{"compound": "α-cristobalite germanium dioxide (001) surface", "space_group": "P4_12_12", "system": "14.4-Å-thick slab", "method": "SCAN", "electron affinity [eV]": 5.67}
{"compound": "orthorhombic S4 Sn1 Ti1 (110) surface", "space_group": "Imma", "system": "10.0-Å-thick slab", "method": "RPBE", "electron affinity [eV]": 5.18}